Task: estimate the G0W0@ωB97X-D3(BJ)//ωB97X-D3(BJ) result for gaseous HfF3(NH3) (name: amminetrifluorohafnium) (remark: not checked against measurements).
Answer: BE of occupied level 7 (levels counted from the highest, degeneracies grouped) 18.7 eV, BE of occupied level 8 (levels counted from the highest, degeneracies grouped) 29.8 eV, BE of occupied level 9 (levels counted from the highest, degeneracies grouped) 34.4 eV and BE of occupied level 10 (levels counted from the highest, degeneracies grouped) 35.1 eV

Q: What does PBEsol on HSE06 geometries give for a pair made of an As substitutional on N and a Mg substitutional on Ga in gallium nitride (charge 0, spin 1/2, about C3v symmetry)?
A: The N↑ − N↓ summed over all As atoms is 0.43 electrons, the N↑ − N↓ summed over all Ga atoms is 0.08 electrons, the N↑ − N↓ summed over all Mg atoms is 0.05 electrons and the N↑ − N↓ summed over all N atoms is 0.45 electrons.

Task: estimate the r²SCAN result for an O atom (bonded to 2 Ga and 2 Zn; 3.24 Å from the defect) at an O vacancy holding one H (charge +1; as H on metal; the missing O was bonded to 2 Ga and 1 Zn; nearest metals Ga at 1.8 Å, Zn at 2.1 Å, Ga at 2.8 Å, Zn at 2.9 Å and Ga at 3.2 Å) in amorphous gallium zinc oxide with an atomic Ga:Zn ratio of 1:1 (remark: such values missed their lab check; a learned potential made the glass).
Answer: ¹⁷O quadrupolar coupling constant C_Q 3.83 MHz and EFG asymmetry parameter η 0.89

Task: estimate the HSE result for polar o-Hf<sub>0.25</sub>Zr<sub>0.75</sub>O<sub>2</sub> with 6.25% of the cations replaced by Al and 1.56% of the O sites left vacant as compensation (stress-free, one quasi-random Zr23Hf7Al2O63 cell) (remark: not checked against measurements).
Answer: one third of the trace of the optical dielectric tensor 4.52

Q: What does r²SCAN give for an O atom (bonded to 4 In and 1 Ga at 2.09 to 2.54 Å) in amorphous In-Ga-Zn-O (In:Ga:Zn = 4:1:1) (defect-free, quenched sample 5) (remark: such values missed their lab check; a learned potential made the glass)?
A: The ¹⁷O quadrupolar coupling constant C_Q is -2.07 MHz and the EFG asymmetry parameter η is 0.34.

Task: estimate the r2SCAN-D4/SMD//B3LYP-D4 result for the aqueous cleavage of the Ge-N bond of Ge(OH)3-NHGeH3 (a cluster model of germanium oxynitride) by water (3 further explicit waters, in pure water, an alternative to the lowest path found, associative path) (remark: this method missed its lab check).
Answer: activation free energy at 25 °C (largest rise from the reactants or any earlier minimum) 41.6 kJ mol⁻¹

Task: estimate the rev-vdW-DF2 result for an ordered monolayer of the alcohol C18H38O (R-OH → RO* + H*, R = octadecyl, H* on a surface anion) on bare β-Ga<sub>2</sub>O<sub>3</sub>(010) (remark: not checked against measurements; the uncoated surface has a lower, rebuilt form; a small difference, which magnifies errors).
Answer: reaction energy per additional molecule as coverage goes from 2.91 to 4.37 nm⁻² (negative if favourable) -2.8 eV

Task: estimate the r2SCAN+rVV10 result for (0001)-oriented wurtzite-type Ga<sub>0.67</sub>Sc<sub>0.33</sub>N between Re(0001) electrodes at zero bias (8 cation planes thick, ordered alloy with zigzag chains of the rarer cation, hcp Re strained to fit the film, single domain, at the interface that the polarization points away from) (remark: not checked against measurements; an interface reacted).
Answer: areal density of Sc(film)–Re(electrode) contacts 10.6 per nm², min. contact length (film Sc to electrode Re) 2.93 angstrom and average length of interfacial contacts between Sc atoms of the film and Re atoms of the electrode 2.99 angstrom